Simulation summary

PBEsol ΔSCF on r2SCAN+rVV10 geometries run on Si0.5Ge0.5(100) slab with one Si-bound OH and one Ge-bound H per dimer, alternating between the two sides of the row, C atom (in C2H4; bonded to 2 H and C, and to Si of the surface) of reacted C2H4 (inserted into a surface Ge-Si bond), 0.82 nm⁻² coverage (remark: one random arrangement of the alloy; other products may be lower) finished: core-level C 1s binding energy (from the vacuum level of the adsorbate-free surface, calibrated to one measured line) = 288.49 eV
HSE06 ΔSCF on r2SCAN+rVV10 geometries run on β-Si3N4(0001) surface with 6.0 OH and 6.0 NH groups per nm², C atom (bonded to 3 H and Ga; one of 3 alike) of intact adsorbed GaMe3, 0.67 nm⁻² coverage (remark: its lab check passed, but had no case like this; the surface is metastable, as it has a lower form) finished: core-level C 1s binding energy (from the vacuum level of the adsorbate-free surface, calibrated to one measured line) = 288.81 eV
r2SCAN ΔSCF on r2SCAN+rVV10 geometries run on α-cristobalite SiO2(101) surface with 4.9 single silanol groups per nm², C atom (in C4H9O2Sb; bonded to 3 H and C; one of 2 alike) of the adsorbed product of the step O-Sb(OEt)2* + H → O-Sb(OEt)(OCHMe)* + H2 (earlier: Sb(OEt)3 binds at O-H and loses OEt as EtOH), 0.61 nm⁻² coverage (remark: its lab check passed, but had no case like this; the product may have lower forms; less sure, as electrons probably drifted into a level that the hole pulls down) finished: core-level C 1s binding energy (from the vacuum level of the adsorbate-free surface, calibrated to one measured line) = 290.19 eV
PBEsol ΔSCF on r2SCAN+rVV10 geometries run on bare Cu(111), C atom (bonded to O and Ni, and to Cu of the surface; one of 3 alike) of intact adsorbed Ni(CO)4, coverage 1.14 per nm² (remark: its lab check passed, but had no case like this) finished: core-level C 1s binding energy (from the Fermi level, calibrated to one measured line) = 286.11 eV
PBEsol ΔSCF on r2SCAN+rVV10 geometries run on surface-fluorinated monoclinic HfO2(001) bearing 7.6 bridging fluorine atoms per square nanometer, C atom (in C5HF6O2; bonded to 3 F and C; C-F 1.32 to 1.39 Å, C-C 1.55 Å) of reacted hexafluoroacetylacetone (enol) (split into C5HF6O2 (on Hf) and H (on O)), 0.95 nm⁻² coverage (remark: its lab check passed, but had no case like this; one of several forms of this termination; the surface is metastable, as it has a lower form; other products may be lower; less sure, as electrons probably drifted into a level that the hole pulls down) finished: core-level C 1s binding energy (from the vacuum level of the adsorbate-free surface, calibrated to one measured line) = 298.15 eV
PBEsol ΔSCF on r2SCAN+rVV10 geometries run on amorphous InGaZnO4 with 6.9 OH groups/nm², C atom (in C6H14O2Ti; bonded to H, O and 2 C; one of 2 alike) of the adsorbed product of the step O-H* + O-Ti(OiPr)3* → (O)2Ti(OiPr)2* + iPrOH (earlier: Ti(OiPr)4 binds at O-H and loses OiPr as iPrOH), 0.86 nm⁻² coverage (remark: its lab check passed, but had no case like this; one small patch, and a learned potential made the glass; the surface is metastable, as it has a lower form; the product may have lower forms) finished: core-level C 1s binding energy (from the vacuum level of the adsorbate-free surface, calibrated to one measured line) = 291.24 eV
HSE06 ΔSCF on r2SCAN+rVV10 geometries run on hydroxylated α-Al2O3(0001) surface with 15.3 bridging OH groups per nm², C atom (in a molecule with no bond to the surface; bonded to 2 H and 2 C; one of 2 alike) of intact adsorbed tricarbonyl(1,3-cyclohexadiene)ruthenium, 0.73 nm⁻² coverage (remark: its lab check passed, but had no case like this) finished: core-level C 1s binding energy (from the vacuum level of the adsorbate-free surface, calibrated to one measured line) = 289.80 eV
HSE06 ΔSCF on r2SCAN+rVV10 geometries run on hydroxylated β-Ga2O3(010), with 5.8 terminal OH and 5.8 bridging OH per nm², C atom (in C9H17N2Zr; bonded to 3 H and N; one of 4 alike) of the adsorbed product of the step O-H* + ZrCp(NMe2)3 → O-Zr(C5H5)(NMe2)2* + HNMe2, coverage 0.73 per nm² (remark: its lab check passed, but had no case like this; the product may have lower forms) finished: core-level C 1s binding energy (from the vacuum level of the adsorbate-free surface, calibrated to one measured line) = 290.37 eV
RPBE ΔSCF on r2SCAN+rVV10 geometries run on Mo(110) (clean surface), C atom (bonded to H, 2 C and Ru, and to Mo of the surface) of intact adsorbed RuCp2, 0.89 nm⁻² coverage (remark: its lab check passed, but had no case like this; partly dissociated, with a bond stretched by over 18%) finished: core-level C 1s binding energy (from the Fermi level, calibrated to one measured line) = 284.41 eV
PBEsol ΔSCF on r2SCAN+rVV10 geometries run on hydroxylated anatase TiO2(001) surface (4.7 terminal OH/nm²), C atom (bonded to 3 H and N; 2.0 Å above the adsorbate-free surface's top heavy atom; one of 2 alike) of intact adsorbed HfCp(NMe2)3, 0.78 nm⁻² coverage (remark: its lab check passed, but had no case like this; the real surface's full reconstruction is left out; at best metastable, as a reacted form is lower) finished: core-level C 1s binding energy (from the vacuum level of the adsorbate-free surface, calibrated to one measured line) = 290.22 eV
r2SCAN ΔSCF on r2SCAN+rVV10 geometries run on Si(111), with one Cl on each top Si atom, C atom (in C4H10AlO; bonded to 3 H and C; one of 2 alike) of reacted AlMe2(OiPr) (split into C4H10AlClO (with Cl from the slab, with no bond to the surface) and CH3 (on Si)), coverage 0.87 per nm² (remark: its lab check passed, but had no case like this; other products may be lower) finished: core-level C 1s binding energy (from the vacuum level of the adsorbate-free surface, calibrated to one measured line) = 289.56 eV
r2SCAN ΔSCF on r2SCAN+rVV10 geometries run on AlN(0001), with three F for every four top Al atoms, C atom (bonded to 3 H and N; C-N 1.49 Å; one of 2 alike) of intact adsorbed Hf(NMe2)4, coverage 1.00 per nm² (remark: its lab check passed, but had no case like this; the slab has an unscreened polarization field; partly dissociated, with a bond stretched by over 18%; the slab's own field lowers the top's lines by roughly 0.55 eV against the substrate's; a bond of the surface opens) finished: core-level C 1s binding energy (from the vacuum level of the adsorbate-free surface, calibrated to one measured line) = 291.42 eV